Simulation summary

Np2SO (space group P4/mmm); DFT (LDA); net magnetization: 1.7 μB/atom
Co3GaAl2In (space group C2/m); DFT (PBEsol); net magnetization: 0.1 μB/atom
ThCr2Si2-type NdCo2P2; TM; net magnetization: 0.9 μB/atom
Ti3RuZn2, slab cut parallel to the (101) plane, roughly 9 Å in thickness, a {310} face of the cubic parent, outermost titanium substituted with zirconium; HSE12s; net magnetization: 0.2 μB/atom
Mn2Co2SiGe (space group P-6m2); DFT (LDA); net magnetization: 0.8 μB/atom
NiCl2 (space group P6_3mc), two-dimensional (2D) nanosheet, number of layers: 2; r²SCAN+rVV10; net magnetization: 0.7 μB/atom
UO2Br (space group Cmcm), sheet, 2 layers; r²SCAN+D3(BJ); net magnetization: 0.2 μB/atom
MoCo8 (space group I4/mmm), (101) surface plane, 12.7 Å thick layer; DFT (PBEsol) (remark: doubtful); net magnetization: 1.1 μB/atom